DFT results

crystal; method; VBM of the film relative to the substrate [eV]; CBM of the film relative to the substrate [eV]
sulvanite-type Cu3TaTe4 (100) with a tetragonal Ba3TiS5 (001) overlayer; r2SCAN+rVV10 with HSE06 band edges; 0.356; 0.927
cubic AlSb (111)B with a trigonal SrMg2As2 (0001) overlayer; r2SCAN+rVV10 with HSE06 band edges; 0.473; 0.777